low-density amorphous InGaZnO4 (5.24 g/cm³), Zn atom (neighbours O at 1.84, 1.90 and 1.97 Å; nearest metal Ga at 3.14 Å; 2.07 Å from the defect) at an O vacancy (charge +1; the missing O was bonded to 2 Ga and 1 Zn; nearest metals Ga at 1.8 Å, Zn at 2.1 Å, Ga at 2.7 Å, Zn at 3.1 Å and Zn at 3.6 Å) by LAK on r2SCAN geometries (remark: a learned potential made the glass; this form is never the stable one in HSE06) -> s-orbital spin population in the atom's PAW sphere 0.000 electrons, on-site p spin magnetisation within the PAW radius 0.010 electrons, n_d↑ − n_d↓ in the atom's PAW sphere 0.015 electrons